When Ge1 Mn4 Sc4 Si3 in No. 6 is calculated with MACE-MPA-0 (machine-learned potential), the shear modulus (Hill average) is 53.50 GPa, the Young's modulus (Hill average) is 133.5 GPa, the highest zone-centre vibration of the computed cell is 339.4 cm⁻¹, the energy of mixing from ScMnSi and ScMnGe in the Pnma structure is 0.835 meV/atom, the Poisson's ratio (Hill average) is 0.248 and the longitudinal speed of sound in a polycrystal is 5.764 km/s.

We ran PET-OMAD-S (machine-learned potential) on Cd1 Cs1 Li1 Se2 in No. 119 and found that its shear modulus (Hill average) is 14.76 GPa, its Young's modulus (Hill average) is 36.69 GPa, its elastic constant C11 is 51.36 GPa, its elastic constant C12 is 10.19 GPa, its elastic constant C13 is 13.80 GPa and its elastic constant C33 is 36.97 GPa.

When Ru4 V5 W1 in No. 123 is calculated with SevenNet-l3i5 (machine-learned potential), the shear modulus (Hill average) is 49.34 GPa, the Young's modulus (Hill average) is 139.4 GPa, the elastic constant C11 is 339.1 GPa, the elastic constant C12 is 234.4 GPa, the elastic constant C13 is 231.7 GPa and the elastic constant C33 is 338.3 GPa.

When Be3 Mn1 Se4 in No. 215 is calculated with SevenNet-l3i5 (machine-learned potential) (remark: not the ground state), the shear modulus (Hill average) is 32.32 GPa, the Young's modulus (Hill average) is 83.86 GPa, the highest zone-centre vibration of the computed cell is 485.9 cm⁻¹, the energy of mixing from BeSe and MnSe in the F-43m structure is 25.65 meV/atom, the Poisson's ratio (Hill average) is 0.297 and the longitudinal speed of sound in a polycrystal is 5.166 km/s.

When HfTiNb4Ga6 in C2/m is calculated with MACE-MPA-0 (machine-learned potential), the shear modulus (Hill average) is 54.01 GPa, the Young's modulus (Hill average) is 144.4 GPa, the highest zone-centre vibration of the computed cell is 237.4 cm⁻¹, the energy of mixing from TiNb2Ga3 and HfNb2Ga3 in the Cmmm structure is 5.530 meV/atom, the Poisson's ratio (Hill average) is 0.336 and the longitudinal speed of sound in a polycrystal is 5.103 km/s.

When Ba2 H3 N3 Sr4 in No. 12 is calculated with HSE, the shear modulus (Hill average) is 22.13 GPa, the Young's modulus (Hill average) is 55.50 GPa, the energy of mixing from Ba2NH and Sr2NH in the P-3m1 structure is 4.233 meV/atom, the Poisson's ratio (Hill average) is 0.254, the longitudinal speed of sound in a polycrystal is 3.871 km/s and the transverse speed of sound in a polycrystal is 2.223 km/s.

When InGaPAs in P2221 is calculated with PET-OMAD-S (machine-learned potential), the shear modulus (Hill average) is 31.64 GPa, the Young's modulus (Hill average) is 81.47 GPa, the Poisson's ratio (Hill average) is 0.287, the Vickers hardness (empirical estimate) is 4.778 GPa, the longitudinal speed of sound in a polycrystal is 4.594 km/s and the transverse speed of sound in a polycrystal is 2.510 km/s.

We ran PET-OMat-S (machine-learned potential) on NaAcPb2S4 in I4/mmm and found that its shear modulus (Hill average) is 25.61 GPa, its Young's modulus (Hill average) is 65.17 GPa, its elastic constant C11 is 119.0 GPa, its elastic constant C12 is 19.24 GPa, its elastic constant C13 is 18.14 GPa and its elastic constant C33 is 85.68 GPa.

When C1 N1 Ti2 W2 in No. 119 is calculated with PET-OMAD-S (machine-learned potential), the shear modulus (Hill average) is 96.09 GPa, the Young's modulus (Hill average) is 251.7 GPa, the elastic constant C11 is 452.4 GPa, the elastic constant C12 is 159.5 GPa, the elastic constant C13 is 162.8 GPa and the elastic constant C33 is 226.5 GPa.

We ran PET-MAD-S 1.6 (machine-learned potential) on Cd2 Mg1 S2 Te1 in No. 156 and found that its shear modulus (Hill average) is 16.70 GPa, its Young's modulus (Hill average) is 45.10 GPa, its elastic constant C11 is 76.51 GPa, its elastic constant C12 is 37.28 GPa, its elastic constant C13 is 35.10 GPa and its elastic constant C33 is 84.47 GPa.

We ran EAM (force field) on Al1 Mo1 Ni1 W5 in No. 25 and found that its shear modulus (Hill average) is 114.0 GPa, its Young's modulus (Hill average) is 300.2 GPa, its highest zone-centre vibration of the computed cell is 326.1 cm⁻¹, its energy of mixing from W5MoAl2 and W5MoNi2 in the P-4m2 structure is 7.023 meV/atom, its Poisson's ratio (Hill average) is 0.317 and its longitudinal speed of sound in a polycrystal is 5.477 km/s.

When Rb2KCu3AsP in R3m is calculated with HSE, the shear modulus (Hill average) is 7.74 GPa, the Young's modulus (Hill average) is 20.83 GPa, the energy of mixing from Rb2KCu3As2 and Rb2KCu3P2 in the R-3m structure is 0.090 meV/atom, the Poisson's ratio (Hill average) is 0.346, the longitudinal speed of sound in a polycrystal is 2.881 km/s and the transverse speed of sound in a polycrystal is 1.399 km/s.

When Bi1 Ru1 Sb1 in No. 14 is calculated with GGA-PBEsol, the shear modulus (Hill average) is 68.77 GPa, the Young's modulus (Hill average) is 172.7 GPa, the Poisson's ratio (Hill average) is 0.255, the longitudinal speed of sound in a polycrystal is 4.412 km/s, the transverse speed of sound in a polycrystal is 2.529 km/s and the elastic Debye temperature is 297.5 K.

We ran GGA-PBEsol on Ba3 Ge2 O2 Sr3 in No. 166 and found that its shear modulus (Hill average) is 33.60 GPa, its Young's modulus (Hill average) is 81.15 GPa, its elastic constant C11 is 90.43 GPa, its elastic constant C12 is 22.97 GPa, its elastic constant C13 is 25.27 GPa and its elastic constant C33 is 88.25 GPa.

We ran SevenNet-0 (machine-learned potential) on Ta2Nb2CN3 in P-3m1 and found that its shear modulus (Hill average) is 89.00 GPa, its Young's modulus (Hill average) is 241.7 GPa, its elastic constant C11 is 396.1 GPa, its elastic constant C12 is 210.2 GPa, its elastic constant C13 is 222.3 GPa and its elastic constant C33 is 460.6 GPa.

We ran SevenNet-0 (machine-learned potential) on Al1 Ga3 Pt2 Sc2 in No. 8 and found that its shear modulus (Hill average) is 19.88 GPa, its Young's modulus (Hill average) is 56.22 GPa, its Poisson's ratio (Hill average) is 0.414, its longitudinal speed of sound in a polycrystal is 3.983 km/s, its transverse speed of sound in a polycrystal is 1.523 km/s and its elastic Debye temperature is 198.7 K.

We ran PET-OMat-S (machine-learned potential) on Au3 Hf2 in No. 139 and found that its shear modulus (Hill average) is 30.06 GPa, its Young's modulus (Hill average) is 84.33 GPa, its elastic constant C11 is 155.6 GPa, its elastic constant C12 is 145.8 GPa, its elastic constant C13 is 129.4 GPa and its elastic constant C33 is 178.3 GPa.

We ran EAM (force field) on Ag1 Al8 in No. 139 and found that its shear modulus (Hill average) is 26.31 GPa, its Young's modulus (Hill average) is 71.61 GPa, its elastic constant C11 is 123.8 GPa, its elastic constant C12 is 63.19 GPa, its elastic constant C13 is 71.41 GPa and its elastic constant C33 is 113.6 GPa.

We ran PET-OMat-S (machine-learned potential) on ordered Hg$_{0.5}$Mg$_{0.5}$Se in No. 122 and found that its shear modulus (Hill average) is 15.21 GPa, its Young's modulus (Hill average) is 40.84 GPa, its elastic constant C11 is 54.31 GPa, its elastic constant C12 is 37.30 GPa, its elastic constant C13 is 37.48 GPa and its elastic constant C33 is 56.90 GPa.

We ran PET-OMAD-S (machine-learned potential) on C3 N1 Ti3 V1 in No. 160 and found that its shear modulus (Hill average) is 174.2 GPa, its Young's modulus (Hill average) is 427.4 GPa, its elastic constant C11 is 481.9 GPa, its elastic constant C12 is 136.6 GPa, its elastic constant C13 is 162.8 GPa and its elastic constant C33 is 455.4 GPa.

When In6GaN7 in I-4m2 is calculated with GFN1-xTB (tight binding), the shear modulus (Hill average) is 32.60 GPa, the Young's modulus (Hill average) is 86.07 GPa, the elastic constant C11 is 127.1 GPa, the elastic constant C12 is 49.40 GPa, the elastic constant C13 is 63.42 GPa and the elastic constant C33 is 111.1 GPa.

When N2 Sc4 Se3 in No. 12 is calculated with GGA-PBEsol, the shear modulus (Hill average) is 47.49 GPa, the Young's modulus (Hill average) is 120.4 GPa, the Poisson's ratio (Hill average) is 0.268, the longitudinal speed of sound in a polycrystal is 5.810 km/s and the transverse speed of sound in a polycrystal is 3.273 km/s.

We ran MACE-MPA-0 (machine-learned potential) on Ag1 Au1 Sr1 in No. 187 and found that its shear modulus (Hill average) is 13.86 GPa, its Young's modulus (Hill average) is 37.12 GPa, its elastic constant C11 is 72.63 GPa, its elastic constant C12 is 52.95 GPa, its elastic constant C13 is 21.18 GPa and its elastic constant C33 is 41.53 GPa.

When Al4 Co2 Cu1 in No. 139 is calculated with EAM (force field), the shear modulus (Hill average) is 31.96 GPa, the Young's modulus (Hill average) is 85.92 GPa, the elastic constant C11 is 121.2 GPa, the elastic constant C12 is 71.45 GPa, the elastic constant C13 is 83.20 GPa and the elastic constant C33 is 108.3 GPa.